Calculated properties

Formula, System, Theory, Remark, Adsorption energy (negative if bound) [eV]
(CH3)2NNH2 adsorbed on Mo(110) precovered with 2.3 (EtCp) per nm², 1.75 nm² cell, RPBE//rev-vdW-DF2, the same calculation in rev-vdW-DF2 missed its lab check on clean surfaces, 0.52